{"formula": "V4W", "sg": "R-3m", "xc": "vdW-DF-cx", "mean density of states in a window of roughly ±0.2 eV centred on EF [states/eV per atom]": 1.417}
{"formula": "GePb3", "sg": "I-42d", "xc": "r2SCAN meta-GGA", "mean density of states in a window of roughly ±0.2 eV centred on EF [states/eV per atom]": 0.205}